Calculated properties

gas-phase oxidative addition Pt(CH3)2(cod) + H2O → PtH(CH3)2(cod)(OH), cod: 1,5-cyclooctadiene; PW6B95-D3(BJ)//ωB97X-D3(BJ) (remark: the same calculation in ωB97M-V missed its lab check on activation energies); ΔH‡ (298 K, singlet path, vs. separated reactants): 190.3 kJ mol⁻¹
F_O defect in a-In-Ga-Zn-O with a cation ratio of In:Ga:Zn = 2:2:1, at an O site originally bonded to In at 2.05 Å, In at 2.07 Å, In at 2.14 Å; HISS (remark: a learned potential made the glass; not checked against measurements; one site in one model; includes a lasting rearrangement of the glass); transition level ε(+/-) measured down from the CBM: -0.60 eV
a-HfO₂ with a surface OH coverage of 6.7 per nm², dichlorobis(cyclopentadienyl)hafnium adsorbed on a full inhibitor layer of butanethiol (bound by BuSH + OH* → C4H9S* + H2O; 3.3 per nm²), 1.19 nm² cell; r²SCAN+rVV10 (remark: not checked against measurements; one patch of a glass that a learned potential made); molecular adsorption energy (negative if bound): -0.83 eV
the reaction Si3H8* → SiH3SiH2* + SiH3* on Sc/Si-terminated ScSi(010) (axes c < a < b); rev-vdW-DF2 (remark: this method missed its lab check; it probably has a faster way to split); Ea from the adsorbed reactant: 0.10 eV; TS energy vs. gas-phase reactant: -2.17 eV
amorphous InGaZnO4 of low density (4.75 g/cm³), O atom (bonded to 2 In and 1 Ga; 3.90 Å from the defect) at interstitial H (charge +1; as a hydroxyl; nearest metals Ga at 2.4 Å, In at 2.7 Å, Ga at 3.3 Å, Zn at 3.5 Å and Ga at 3.7 Å); LAK on r²SCAN geometries (remark: such values missed their lab check; a learned potential made the glass); ¹⁷O NMR quadrupolar coupling parameter C_Q: 5.36 MHz
HfO₂ in the tetragonal P42/nmc structure with Nd replacing 18.8% of the cations, charge-balanced by vacancies on 4.69% of the O sites, stress-free, one quasi-random Hf26Nd6O61 cell; GGA-PBEsol (remark: not checked against measurements; the tetragonal cell is distorted, and is tetragonal only on average; nearer to cubic than to tetragonal); shortest cell edge in the pseudocubic setting: 5.141 Å; intermediate pseudo-cubic cell parameter: 5.152 Å; length of the longest pseudocubic cell edge: 5.169 Å
addition of H₂O to [TeOF₅]⁻ with loss of H⁺ to form [TeOF₅(OH)]²⁻ in aqueous media; r²SCAN-D4/SMD//B3LYP-D4 with 12 explicit outer waters (remark: the same calculation in ωB97M-V/SMD missed its lab check; the method's mean absolute error on like measurements is 2.6 log units); −log₁₀ Ka (T = 25 °C): 6.8
the gas-phase ligand exchange Cu(iPr-amd) + Al(CH3)2Cl → CuCl + Al(iPr-amd)(CH3)2, iPr-amd: N,N'-diisopropylacetamidinate; transition-state theory with Eckart tunneling on r²SCAN-D4//ωB97X-D3(BJ) (remark: not checked against measurements; in ωB97M-V at 300 °C it's limited by collisions, so only an upper bound; overstated, as the saddle lies below the reactants; the pair may be trapped as a complex); log10 rate constant (cm3 molecule-1 s-1, 100 °C, high-P limit): -9.6; log10 rate constant (cm3 molecule-1 s-1, 200 °C, high-P limit): -9.5; log10 rate constant (cm3 molecule-1 s-1, 300 °C, high-P limit): -9.5; log10 rate constant (cm3 molecule-1 s-1, 400 °C, high-P limit): -9.4
w-GaN:In with In at 33.3% of cation sites, stress-free, one quasi-random Ga32In16N48 cell, single domain; r²SCAN+rVV10; frozen-ion piezoelectric constant e33: -0.85 C/m²; internal-strain contribution to the piezoelectric constant e33: 1.83 C/m²; clamped-ion component C33 of the elastic tensor: 404 GPa
initially unpassivated aluminum (111) surface with bromine adsorbed to an areal density of 1.2 atoms/nm², reaction HBr(g) → Br(surface) + 1/2 H2(g), 0.83 nm² cell; RPBE//r²SCAN+rVV10 (remark: r2SCAN+rVV10 missed its lab check); mean energy change of the reaction on going from zero to this coverage: -1.03 eV
unimolecular decomposition of GeCl⁻ to Ge and Cl⁻ in vacuum; ωB97M-V//ωB97X-D3(BJ) (remark: not checked against measurements; an atom's spin-orbit lowering may be too small); dissociation energy D_0: 1.71 eV
C54 TiSi₂ with Ni substituted on Ti sites at the (011) twin boundary, one solute atom per 1.13 nm², with a the shortest axis and c the longest; RPBE (remark: not checked against measurements); impurity segregation energy at the most favourable site with respect to a substitutional lattice site in bulk TiSi₂ (negative = exothermic): -0.07 eV
H atom transfer from adsorbed CHCHC to the Al-terminated Al₃Ta(110) surface, leaving CHCC*; harmonic transition-state theory on rev-vdW-DF2 (remark: this method missed its lab check on barriers); log10 of the rate constant of the forward reaction in s⁻¹ at 200 °C: -3.2; log10 of the rate constant of the forward reaction in s⁻¹ at 300 °C: -0.3; log10 of the rate constant of the forward reaction in s⁻¹ at 400 °C: 1.7; log₁₀(k_−1/s⁻¹), reverse step, per site with θ = 1 for each reacting adsorbate, T = 300 °C: 1.4
otherwise clean Ge₀.₈₇₅Sn₀.₁₂₅(001)-(2×1) strained to the Ge lattice constant (−1.9%), reaction H* + H* → H2(g) (recombinative desorption) at the two atoms of one dimer (Ge-H and Ge-H), 2.56 nm² cell; r²SCAN+rVV10 (remark: one random arrangement of the alloy; other bonds change too; the surface rearranged as it relaxed); ΔE_ZPE of activation: -0.11 eV; ZPE correction to the reaction energy, with separated products as the final state: -0.13 eV
a-SiO₂ with a surface OH coverage of 4.1 per nm², reaction O-H* + Ru(tmm)(CO)3 → O-Ru(CO)3(tmm·H)* (Ru(tmm)(CO)3 = tricarbonyl(trimethylenemethane)ruthenium) at a full inhibitor layer of (3-aminopropyl)triethoxysilane (bound by APTES + H* → SiC7H18NO2* + C2H6O; 1.4 per nm²), 1.45 nm² cell; HSE06-D3(BJ)//r²SCAN+rVV10 (remark: not checked against measurements; one patch of a glass that a learned potential made; the slab has a lower form); ΔE_rxn (separated reactants → adsorbed products): 0.35 eV
di-sec-butylamine adsorbed on bare Cu(111), coverage 0.67 per nm², intact; rev-vdW-DF2; closest bonding distance of adsorbate N to surface Cu: 2.23 Å
otherwise H-covered Si(111), gain peak (mostly the symmetric Si-H stretch of SiH3 bonded to Si) in the infrared difference spectrum (after less before, reacting groups only, field normal to the surface, 20 cm-1 line width) of the step SiH4(g) → SiH3* + H* (at two neighbouring top atoms (bare Si and bare Si)), 1.2 nm² cell; r²SCAN+rVV10 (remark: not checked against measurements; this method's intensities are noisy on Si and Ge, and weak ones by twofold or more; the product may have lower forms); integrated absorption intensity A gained per cell, as for one IR line of equal height: 22 km/mol
substitutional defect Sb_Mo in an unsupported 2H-MoS₂ sheet one monolayer thick; r²SCAN+rVV10 (remark: such values missed their lab check); transition level ε(+/0) measured from the VBM: 0.02 eV; transition level ε(+/0) measured down from the CBM: 1.75 eV; vacuum-aligned ε(+1/0): -6.14 eV; transition level ε(0/-) measured from the VBM: 0.86 eV; transition level ε(0/-) measured down from the CBM: 0.91 eV; vacuum-aligned ε(0/-1): -5.30 eV
the gas-phase ion-pair formation e⁻ + WF5(NHtBu) → WF4(NHtBu)⁺ + F⁻ + e⁻; B2GP-PLYP-D3(BJ)//ωB97X-D3(BJ) (remark: not checked against measurements); thermodynamic threshold (T = 0 K): 8.80 eV
the reaction cyclo[CCHCHCHCH]* → CHCHCHCHC* on Ru(10-15); harmonic transition-state theory on rev-vdW-DF2 (remark: this method missed its lab check on barriers); log10 of the rate constant of the forward reaction in s⁻¹ at 200 °C: 5.3; log10 of the rate constant of the forward reaction in s⁻¹ at 300 °C: 6.6; log10 of the rate constant of the forward reaction in s⁻¹ at 400 °C: 7.5; 300 °C reverse rate constant, log10(k/s⁻¹): 4.5
the reaction Mo((CH3)3CN)N* → Mo((CH3)3CN)* + N* on Mo/N-terminated β-Mo2N(001); harmonic transition-state theory on r²SCAN+rVV10//rev-vdW-DF2 (remark: the same calculation in rev-vdW-DF2 missed its lab check on barriers; the program warned about an electronic state); log10 of the rate constant of the forward reaction in s⁻¹ at 200 °C: 1.1; log10 of the rate constant of the forward reaction in s⁻¹ at 300 °C: 3.2; log10 of the rate constant of the forward reaction in s⁻¹ at 400 °C: 4.7; log₁₀(k_−1/s⁻¹), reverse step, per site with θ = 1 for each reacting adsorbate, T = 300 °C: 7.3
antipolar orthorhombic (Pbca) Hf0.5Zr0.5O2 with Sc on 6.25% of the cation sites and compensating vacancies on 1.56% of the O sites, clamped to the polar phase's (111) plane at +1% biaxial strain, in its own lowest orientation, one quasi-random Hf15Zr15Sc2O63 cell; r²SCAN+rVV10; average effective coordination number of Sc: 6.3; mean bond length around Sc: 2.151 Å; average effective coordination number of Hf: 6.8; mean bond length around Hf: 2.139 Å; average effective coordination number of Zr: 6.7; mean bond length around Zr: 2.152 Å
vacancy-compensated Ga-doped Pca2₁ Hf₀.₅Zr₀.₅O₂, Ga on 6.25% of cation sites and vacancies on 1.56% of O sites, (111) film at +2% biaxial strain, one quasi-random Hf15Zr15Ga2O63 cell, uniform polarization reversal with the polar and spacer layers swapping roles; r²SCAN+rVV10 (remark: not checked against measurements; probably an upper bound); ΔEsw (switching barrier): 29.3 meV per formula unit
amorphous In-Ga-Zn oxide (In:Ga:Zn = 5:1:3), Ga atom (bonded to 4 O; 2.40 Å from the defect) at interstitial H (charge -1; as a hydroxyl; nearest metals Ga at 2.4 Å, Ga at 2.6 Å, Zn at 2.6 Å, In at 2.7 Å and In at 2.8 Å); r²SCAN (remark: such values missed their lab check; a learned potential made the glass; it may ionize in a larger cell; metals trap two of the electrons, and in HSE06 such forms are almost never as stable as charge +1; includes a lasting rearrangement of the glass); nuclear quadrupole coupling constant C_Q of ⁷¹Ga: 9.3 MHz; EFG tensor asymmetry: 0.53
gas-phase reaction Sb(OEt)3 + H2O → Sb(OH)(OEt)2 + EtOH; ωB97M(2)//PBE0-D3(BJ) (remark: not checked against measurements; the barrier from the reactants' complex may be much higher); HTS − ΣH(separated reactants) at 298 K, one step: 42.1 kJ mol⁻¹
amorphous mixed oxide of indium, gallium and zinc in the atomic proportions 1:1:4, O atom (bonded to 2 In and 2 Zn; 3.18 Å from the defect) at an O vacancy holding one H (charge -1; as H on metal; the missing O was bonded to 1 In, 1 Ga and 2 Zn; nearest metals Zn at 1.6 Å, In at 1.6 Å, Zn at 2.1 Å, Zn at 2.4 Å and Ga at 2.9 Å); r²SCAN (remark: not checked against measurements; a learned potential made the glass; it may ionize in a larger cell; metals trap two of the electrons, and in HSE06 such forms are almost never as stable as charge +1; without the cell's charged background, about 0.2 eV higher per unit of positive charge; with the core hole its sign may differ); O 1s binding energy shift in the initial-state approximation, relative to the O mean in the pristine film: -0.05 eV; ΔEB(O 1s, initial state) with respect to the same site in the defect-free cell: -0.01 eV
H-covered 4H-SiC(000-1), reaction SiCl2(g) + H* → SiHCl2* (insertion in a surface bond) at a surface C atom, 0.98 nm² cell; r²SCAN+rVV10 (remark: not checked against measurements); precursor-state adsorption energy before reaction (negative = bound): -0.35 eV; E_rxn (product vs. separated reactants): -2.08 eV
neutral Rb atom interacting with a neutral Xe atom in vacuum, lowest electronic state found, positive if the Xe end is positive; scalar-relativistic r²SCAN; dipole moment at R = 0.7 Å: -1.50 D; dipole moment at R = 0.8 Å: -0.94 D; dipole moment at R = 0.9 Å: -0.77 D; dipole moment at R = 1 Å: -0.81 D; dipole moment at R = 1.1 Å: 0.84 D; dipole moment at R = 1.2 Å: 0.55 D
tungsten disilicide (space group I4/mmm), C11b structure, under a constant hydrostatic tension of 2 GPa, in tension along [001], other stresses relaxed, stress and strain counted from the hydrostatic state; r²SCAN; W-Si bond length (most elongated bond of this type) under a tensile strain of 0%: 2.620 Å; W-Si bond length (most elongated bond of this type) under a tensile strain of 1%: 2.648 Å; W-Si bond length (most elongated bond of this type) under a tensile strain of 2.5%: 2.689 Å; W-Si bond length (most elongated bond of this type) under a tensile strain of 5%: 2.763 Å; W-Si bond length (most elongated bond of this type) under a tensile strain of 7.5%: 2.839 Å
a shorted capacitor of wurtzite AlN (0001) between Cr(110) electrodes, 8 cation planes thick, bcc Cr strained to fit the film, abrupt single-domain model; PBEsol with a finer k-mesh on r²SCAN+rVV10 geometries (remark: the same calculation in r2SCAN+rVV10 missed its lab check; includes any change in the interface's bonding); change in electron Schottky barrier height on polarization reversal (P away from minus toward the electrode): -0.76 eV
gaseous MnO2, name: manganese dioxide; ωB97M-V//ωB97X-D3(BJ) (remark: not checked against measurements; the double hybrid and the other functionals disagree; spin-contaminated); negative-ion vertical detachment energy: 2.76 eV
the Zr adatom on Si/Zr-terminated CrB-type ZrSi(001), ideal cut; r²SCAN (remark: this method missed its lab check on pure metals' adatoms; its lowest form is Zr on Si's site plus Si adatom; uses lower magnetic states in which it wasn't relaxed; this ideal face wouldn't be stable in equilibrium); Em (∥ [100]): 2.46 eV; sum of formation and migration energies for diffusion along [100], stoichiometric composition at 300 °C: 4.11 eV; migration energy barrier Em along [100] with respect to the path's lowest metastable configuration: 1.85 eV; migration barrier across [100]: 2.46 eV; effective diffusion barrier across [100], formation energy plus migration barrier, stoichiometric crystal at 300 °C: 4.11 eV; migration barrier across [100] relative to the lowest metastable state on the path: 1.85 eV